Simulation summary

Q: What does PBEsol+DMFT give for Ni5Ag in No. 123 (on the lattice of Pd5Ag) (remark: doubtful: a control may not isolate what it is meant to, or may not be quite as described)?
A: The largest lasting moment of a d shell in the paramagnet is 0.705 μB, the largest instantaneous moment of a d shell is 1.054 μB and the mass enhancement of the quasiparticles is 3.739.

Q: What does PET-OMAD-S (machine-learned potential) give for PtZnIn2 in No. 194 (remark: doubtful: the cell is unstable against strain in DFT)?
A: The bulk modulus is 99 GPa.

Task: estimate the DFT (PBEsol) result for KSrBiI6 in No. 149 (on the lattice of KCaBiI6) (remark: without LO-TO splitting).
Answer: highest zone-center phonon 145 cm-1

Q: What does DFT (PBEsol) give for La7YSe12 in No. 5?
A: The shear modulus (Hill average) is 18.05 GPa, the Young's modulus (Hill average) is 46.75 GPa, the highest zone-centre vibration of the computed cell is 201.1 cm⁻¹, the energy of mixing from La2Se3 and Y2Se3 in the Fddd structure is -0.421 meV/atom, the Poisson's ratio (Hill average) is 0.295 and the longitudinal speed of sound in a polycrystal is 3.518 km/s.

Task: estimate the r2SCAN meta-GGA result for In2Ga2AsP2Sb in P2.
Answer: shortest distance from In to its first shell of neighbours 2.572 Å and longest distance from In to its first shell of neighbours 2.730 Å

Task: estimate the r2SCAN meta-GGA result for Al4GeO8 in No. 12 (+2% uniaxial strain along [100]).
Answer: volume 10 Å³/atom

Q: What does MACE-MPA-0 (machine-learned potential) give for MgLiCuSnS4 in I-4?
A: The formation energy is -0.8 eV/atom.

Q: What does DFT (PBEsol) give for Cu2InAlSSe3 in P1?
A: The volume is 22 Å³/atom.